First-principles data

At the transition-state theory on r2SCAN+rVV10 level, the etch step (*Si)GeH2Cl + HF(g) + H2O(g) → *SiH + GeH2ClF(g) + H2O(g) (HF breaking the last Ge-Si back bond, with H2O as the proton's relay) on mono-H-terminated Si(111), one H per top-layer Si (lateral cell area of 1.15 nm²) (remark: this method missed its lab check on barriers) shows a log10 of the surface reaction rate constant in s⁻¹ at 25 °C, from the adsorbed state of -19.9, a log10 of the surface reaction rate constant in s⁻¹ at 250 °C, from the adsorbed state of -6.7 and a log10 of the surface reaction rate constant in s⁻¹ at 600 °C, from the adsorbed state of 0.2.
At the transition-state theory on ωB97M-V//r2SCAN+rVV10 level, the reaction O-SiH2(NHtBu)* + H2O + H2O → O-SiH2(OH)* + tBuNH2 + H2O (co-reactant's ligand exchange; following O-H* + SiH2(NHtBu)2 → O-SiH2(NHtBu)* + tBuNH2; the grafted Si is bonded to one O of the surface) on α-cristobalite SiO2(101) with 4.9 single silanols per nm² (1.63 nm² cell) (remark: r2SCAN+rVV10 missed its lab check on barriers; a higher saddle may lie on the way; a lower path may exist; the products lie above the transition state) shows a log10 of the surface reaction rate constant in s⁻¹, starting from the adsorbed state, at 100 °C of -0.8, a log10 of the surface reaction rate constant in s⁻¹, starting from the adsorbed state, at 200 °C of 1.7, a log10 of the surface reaction rate constant in s⁻¹, starting from the adsorbed state, at 300 °C of 3.4 and a log10 of the surface reaction rate constant in s⁻¹, starting from the adsorbed state, at 400 °C of 4.5.
According to transition-state theory on rev-vdW-DF2//r2SCAN+rVV10, the reaction Si2H6(g) → SiH3* + SiH3* (dissociative adsorption; the two halves go to neighbouring atoms of two dimers in one row) at whichever two nearby dimer atoms give the lowest path (bare Ge and bare Ge) on clean Si(001)-2×1, with its top layer of Ge (2.36 nm² cell) (remark: r2SCAN+rVV10 missed its lab check on barriers; a lower path may exist) has a log10 of the surface reaction rate constant in s⁻¹, starting from the adsorbed state, at 800 °C of 7.3 and a log10 of the surface reaction rate constant in s⁻¹, starting from the adsorbed state, at 1000 °C of 8.0.